Computed values

compound	symmetry	case	theory	remark	result
cubic MgZrPdZn (110) surface	F-43m, No. 216	13.7 Å slab	WC	doubtful: it includes the strain energy of another functional's geometry	E_surf 1.8 J/m^2
rhombohedral Y2Pd6B (0001) surface	R-3m, No. 166	9.3 Å slab	HSE06	doubtful: it includes the strain energy of another functional's geometry	E_surf 1.3 J/m^2
monoclinic K2PdTe2	C2/m, No. 12	neutral interstitial helium atom (He_i), periodic cell with 35 atoms	r2SCAN	-	maximum host-atom displacement 0.199 Å
ZrTiAs	I4/mmm	(100) surface, 7.5 Å film	r2SCAN+SOC	-	density of states N(E) averaged over approximately EF ± 0.2 eV 0.976 states/eV per atom